DFT results

Calculations on an O atom (bonded to 1 In and 2 Zn; 3.50 Å from the defect) at an O vacancy holding one H (charge +1; as H on metal; the missing O was bonded to 1 Ga and 3 Zn; nearest metals Ga at 1.9 Å, Zn at 2.1 Å, Zn at 2.7 Å, Zn at 3.3 Å and Zn at 3.4 Å) in low-density non-crystalline InGaZnO4 (mass density 5.53 g/cm³) with r²SCAN (remark: not checked against measurements; a learned potential made the glass; without the cell's charged background, about 0.2 eV higher per unit of positive charge; with the core hole its sign may differ) yield an initial-state O 1s binding-energy shift (relative to its element's mean in the defect-free film) of -0.46 eV and an initial-state O 1s binding-energy shift (relative to the same atom without the defect) of 0.25 eV.